First-principles data

The reaction [C4H9S]* + MoO2Br2 → Br* + [C4H9S]MoO2Br at a full inhibitor layer of butanethiol (bound by BuSH → C4H9S* + ½ H2; 6.1 per nm²) on bare W(110) (1.48 nm² cell, gas at 10 Pa) was studied in transition-state theory on rev-vdW-DF2//r2SCAN+rVV10 (remark: not checked against measurements; from a constrained structure, not a true saddle; the adsorbed precursor is ionized, so this holds only at about one per cell; the top may be a constrained point on the way into the layer; with estimated vibrations), where its log10 of the rate constant of the reaction from the adsorbed state in s⁻¹ (400 °C) equals -12.7.
The reaction SiH3(nBu) → SiH2(nBu)* + H* (with one of the surface's OH pulled off it and onto the Si in the product's settled form, so that the unit has no bond to the surface; SiH3(nBu) = butylsilane) on amorphous HfO2 with 6.7 OH per nm² (1.19 nm² cell, gas at 10 Pa) was studied in transition-state theory on HSE06-D3(BJ)//r2SCAN+rVV10 (remark: r2SCAN+rVV10 missed its lab check on sticking probabilities; one patch of a glass that a learned potential made; with estimated vibrations), where its log10 of the rate constant of the reaction from the adsorbed state in s⁻¹ (250 °C) equals 1.8.
Within transition-state theory on ωB97M-V//r2SCAN+rVV10, the reaction Ru(PhEt)(Et-chd·H)* + H2 → Ru(Et-chd·H)(H2)* + PhEt (with further changes of bonds, with the co-reactant's H-H bond parted) on hydroxylated monoclinic ZrO2(-111), with 4.5 bridging OH per nm², carrying the product of O-H* + Ru(PhEt)(Et-chd) → O-Ru(PhEt)(Et-chd·H)* (cell footprint 1.33 nm², gas pressure set to 10 Pa) (remark: not checked against measurements; a lower path may exist; an unconfirmed saddle; other bonds change too; the saddle may be that of another motion; with estimated vibrations) is found to have a log10 of the rate constant of the reaction from the adsorbed state in s⁻¹ (250 °C) of -2.2.
The reaction Co(CO)3(NO) → Co(CO)3* + NO* on Ru(0001) (clean surface) (cell footprint 1.01 nm², gas pressure set to 10 Pa) was studied in transition-state theory on optB88-vdW//r2SCAN+rVV10 (remark: r2SCAN+rVV10 missed its lab check on sticking probabilities; the saddle may be that of another motion), where its log10 of the rate constant of the reaction from the adsorbed state in s⁻¹ (250 °C) equals 8.8.